Simulation summary

Q: What does r2SCAN give for the (20-1) surface of La4N2Se2S (C2/m) (ending in half a plane of S over La)?
A: The S surface-atom displacement along the outward normal, referenced to the slab center is -0.05 angstrom.

Q: What does r2SCAN give for the (103) surface of LuPd2Si2 (I4/mmm) (ending in Pd over Si)?
A: The Pd surface-atom displacement along the outward normal, referenced to the slab center is -0.27 angstrom.

Q: What does r2SCAN+U give for a (31-1)-oriented surface of monoclinic calcium manganese oxide Ca₂Mn₃O₈ (C2/m, No. 12) (terminated by 2 O over Mn)?
A: The O surface-atom displacement along the outward normal, referenced to the slab center is -0.05 angstrom.

Task: estimate the r2SCAN result for a (001)-oriented surface of orthorhombic Y-Sc-In compound Y₅ScIn₆ (Immm, No. 71) (terminated by Y over YIn₂).
Answer: Y surface-atom displacement along the outward normal, referenced to the slab center 0.05 angstrom